With r²SCAN, we obtain for Sr2YO3 [Immm] (remark: the crystal is unstable) an energy released on reaction with solid magnesium of 1.04 eV per Mg atom. Calculations on cubic In$_{8}$SbAs$_{7}$ [No. 216] with r²SCAN+rVV10 yield an energy released on reaction with solid magnesium of 0.84 eV per Mg atom and a relative mass increase Δm/m$_{0}$ for the first Mg uptake step of 16.3 %. Calculations on monoclinic La$_{3}$Mg$_{7}$Ga$_{4}$ [No. 12] with r²SCAN (remark: the crystal is unstable) yield an energy released on reaction with solid magnesium of 0.07 eV per Mg atom. With r²SCAN, we obtain for tetragonal Pr$_{2}$BiO$_{2}$ [No. 139] an energy released on reaction with solid magnesium of 0.77 eV per Mg atom and a relative mass increase Δm/m$_{0}$ for the first Mg uptake step of 2.3 %. Calculations on monoclinic Sc$_{5}$HfC$_{4}$ [No. 12] with r²SCAN (remark: the crystal is unstable) yield an energy released on reaction with solid magnesium of 0.30 eV per Mg atom. Calculations on TiNi6Cu [P4/mmm] with r²SCAN (remark: the crystal is unstable) yield an energy released on reaction with solid magnesium of 0.73 eV per Mg atom. With r²SCAN, we obtain for orthorhombic ScTi$_{3}$N$_{4}$ [No. 65] an energy released on reaction with solid magnesium of 0.00 eV per Mg atom and a relative mass increase Δm/m$_{0}$ for the first Mg uptake step of 0.0 %. Calculations on trigonal Sc$_{9}$Al$_{3}$O$_{2}$ [No. 164] with r²SCAN (remark: the crystal is unstable) yield an energy released on reaction with solid magnesium of 0.17 eV per Mg atom. Calculations on orthorhombic Th$_{2}$Co$_{2}$Tl [No. 65] with r²SCAN yield an energy released on reaction with solid magnesium of 0.01 eV per Mg atom and a relative mass increase Δm/m$_{0}$ for the first Mg uptake step of 8.4 %. Calculations on cubic BaPaO$_{3}$ [No. 221] with r²SCAN (remark: the crystal is unstable) yield an energy released on reaction with solid magnesium of 0.18 eV per Mg atom.